{"compound": "Nb₄SiSb₂", "space_group": "I4/mcm", "method": "r2SCAN+rVV10", "atomic volume [Å³ per atom]": 19}
{"compound": "RbFeF₃", "space_group": "C2/m", "method": "r2SCAN+rVV10", "formation energy [eV atom⁻¹]": -2.7}